1. zincblende Zn$_{0.67}$Mg$_{0.33}$O with 2.08% of the anion sites occupied by Se, stress-free, one quasi-random Zn32Mg16O47Se cell: r2SCAN+rVV10 effective number of nearest neighbors of Se 4.0, mean bond length at Se sites 2.339 Å